Calculated properties

Calculations on the Pr(Rb) defect in RbMoO3(IO3) (space group Pna21, no. 33) with r²SCAN with HSE06 band edges (remark: further charges may be stable) yield a number of unpaired electrons outside 4f shells in charge state 0 of 2.

With r²SCAN with HSE06 band edges, we obtain for the V(Nd) defect in Sr2NdTaO6 (space group P21/c, no. 14) a number of unpaired electrons outside 4f shells in charge state 0 of 1.

Calculations on a substitutional Ho impurity at the Ge site in GeS2 (space group #122) with r²SCAN with HSE06 band edges yield a number of unpaired electrons outside 4f shells in charge state +3 of 0.00, a number of unpaired electrons outside 4f shells in charge state 0 of 1 and a number of unpaired electrons outside 4f shells in charge state -1 of 0.00.

With r²SCAN with HSE06 band edges, we obtain for a substitutional Dy impurity at the Cu site in RbCu2VS4 (space group #40) (site 4b at 0.25 0.4 0.25) (remark: further charges may be stable) a number of unpaired electrons outside 4f shells in charge state 0 of 2.

With r²SCAN with HSE06 band edges, we obtain for a substitutional Tm impurity at the K site in K2TiO3 (space group #63) (remark: further charges may be stable) a number of unpaired electrons outside 4f shells in charge state 0 of 2.